Calculated properties

When a (100) slab of intermetallic CaPd$_4$Bi$_2$ [No. 136] (thickness t = 8.0 Å) is calculated with WC, the work function Φ is 3.39 eV.
When a (100) slab of intermetallic SrPtAuSn$_2$ [No. 129] (thickness t = 9.4 Å) is calculated with BLYP, the work function Φ is 3.31 eV.
We ran PBEsol on a (010) slab of intermetallic Sc$_6$Zn$_5$Sn [No. 65] (thickness t = 21.3 Å) and found that its work function Φ is 3.77 eV.
We ran PBEsol on a (101) slab of intermetallic Ca$_5$RhPd$_4$ [No. 123] (thickness t = 10.3 Å) and found that its work function Φ is 2.86 eV.
We ran PBEsol on a (100) slab of Sc$_4$Bi$_2$O (scandium bismuth oxide) [No. 139] (thickness t = 4.3 Å) and found that its work function Φ is 3.52 eV.
We ran mBEEF on the (101) surface of Sr2Cu [I4/mmm] (11.0 Å film) and found that its work function Φ is 2.66 eV.
When a (010) slab of La$_2$NiPtO$_6$ (lanthanum nickel platinum oxide) [No. 14] (thickness t = 8.5 Å) is calculated with HSE06 (remark: doubtful), the work function Φ is 5.49 eV.
We ran r2SCAN on a (110) slab of Ti$_3$PN [No. 63] (thickness t = 9.1 Å) and found that its work function Φ is 3.75 eV.
When the (001) surface of AgCu4 [C2/m] (12.4 Å film) is calculated with rev-vdW-DF2, the work function Φ is 4.61 eV.
We ran r2SCAN on a (100) slab of intermetallic Zr$_8$Cu [No. 139] (thickness t = 18.9 Å) and found that its work function Φ is 3.39 eV.
When a (11$\bar{2}$0) slab of NiAs-type TiS (thickness t = 4.8 Å) is calculated with mBEEF, the work function Φ is 3.83 eV.
We ran LDA on a (110) slab of intermetallic MgPdAuZn [No. 216] (thickness t = 13.3 Å) and found that its work function Φ is 4.64 eV.
When a (101) slab of intermetallic Sr$_2$CaAu$_2$ [No. 127] (thickness t = 11.8 Å) is calculated with PBEsol, the work function Φ is 2.78 eV.
We ran v2-sregTM on a (110) slab of intermetallic HfZrAg$_2$ [No. 99] (thickness t = 12.1 Å) and found that its work function Φ is 4.28 eV.
We ran PBEsol on a (100) slab of intermetallic PtAu$_3$ [No. 139] (thickness t = 6.2 Å) and found that its work function Φ is 5.46 eV.
We ran PBEsol on a (100) slab of intermetallic V$_8$Cr [No. 139] (thickness t = 17.7 Å) and found that its work function Φ is 3.90 eV.
When a (010) slab of TiW$_2$NbO$_8$ (titanium tungsten niobium oxide) [No. 35] (thickness t = 10.3 Å) is calculated with PBEsol, the work function Φ is 4.31 eV.
When a two-dimensional (2D) nanosheet of GeC [No. 10] (3-layer) is calculated with r2SCAN+D3(BJ), the work function Φ is 4.42 eV.
We ran r2SCAN on a (100) slab of intermetallic HfZrZn$_4$ [No. 71] (thickness t = 6.4 Å) and found that its work function Φ is 4.47 eV.
We ran HSE06 on a thin film exposing the (0001) face of intermetallic MgAg$_3$Zn$_3$ (film thickness ~9 Å, plane indexed on the ordered lattice, Au replacing the outermost Ag atoms) and found that its work function Φ is 4.55 eV.
We ran r2SCAN on a (100) slab of intermetallic CoSn$_4$ [No. 125] (thickness t = 12.4 Å) and found that its work function Φ is 4.21 eV.
We ran rev-vdW-DF2 on a (10$\bar{1}$0) slab of intermetallic IrNi [No. 166] (thickness t = 6.1 Å) and found that its work function Φ is 5.32 eV.
When the (010) surface of Zr2CoSi2 [C2/m] (5.8 Å film) is calculated with PBEsol, the work function Φ is 4.10 eV.
When a (111) slab of CmPd$_3$ [No. 221] (thickness t = 9.4 Å) is calculated with r2SCAN (remark: not the ground state), the work function Φ is 3.90 eV.
When a (10$\bar{1}$0) slab of NbTi$_2$C$_3$ (niobium titanium carbide) [No. 164] (thickness t = 13.3 Å) is calculated with r2SCAN+SOC, the work function Φ is 4.04 eV.
When a (110) slab of intermetallic ZrAu$_2$Al [No. 225] (thickness t = 9.3 Å) is calculated with WC, the work function Φ is 4.57 eV.
When a (0001) slab of intermetallic Mg$_3$YSc$_3$ [No. 176] (thickness t = 5.2 Å) is calculated with PBEsol, the work function Φ is 3.61 eV.
When the (10-10) surface of ScAuIn [P63/mmc] (16.5 Å film) is calculated with LDA, the work function Φ is 3.13 eV.
We ran r2SCAN on a thin film exposing the (010) face of MgPdF$_4$ (magnesium palladium fluoride) (~13 Å thick ({110} of the parent tetragonal lattice)) and found that its work function Φ is 6.39 eV.
When a (10$\bar{1}$0) slab of intermetallic Mg$_2$Ga [No. 155] (thickness t = 9.2 Å) is calculated with HSE06, the work function Φ is 3.46 eV.
We ran PBEsol on the (110) surface of Pd2Ag2Al [I4/mmm] (4.1 Å film) and found that its work function Φ is 4.65 eV.
We ran PBEsol on a (100) slab of intermetallic BaAu$_2$GaAl [No. 119] (thickness t = 4.5 Å) and found that its work function Φ is 3.51 eV.